DFT results

Within r2SCAN, tetragonal Yb₂GaGe₂ in P4/mbm, tetragonal is found to have an incompressibility of 64 GPa.
Rh2MoO6 in P42/mnm was studied in r²SCAN+U, where its incompressibility equals 261 GPa.
rhombohedral HgSn(BO₃)₂ in R3̄, rhombohedral was studied in r2SCAN, where its incompressibility equals 144 GPa.